Calculated properties

ScPbPI2 (space group P-6m2)
functional: HSE06 hybrid DFT
computed energy gap: 1.46 eV